Calculated properties

At the hybrid DFT (HSE06) level, nitrogen-site carbon (C_N) (site 7 of 8) in monoclinic YSc4In3N8 (Cm) (1 of 16 replaced) shows a computed widest gap near the Fermi level of 1.160 eV, a computed gap between filled and empty levels of 0.494 eV, a net spin moment of the cell of 1 μB and a largest spin moment on one atom of 0.480 μB.
According to DFT-PBEsol, the (11-20) surface plane of rhombohedral GaAlP2 (R-3m) (3.8 Å slab) (remark: doubtful: this method may have relaxed the cell to another structure than the given one) has an ionization potential of 5.01 eV.
At the hybrid DFT (HSE06) level, neutral antisite indium on the calcium sublattice (In_Ca) in hexagonal Ca3CoIn3Sn2 (P-62m) (supercell of 27 atoms) shows a density of states within about 0.4 eV of the Fermi level of 0.212 states/eV per atom.
At the PET-OMat-S (machine-learned potential) level, bismuth-site arsenic (As_Bi) in tetragonal BaPd4BiP2 (P4/mmm) (1 of 4 replaced) shows a substitution energy of 0.18 eV.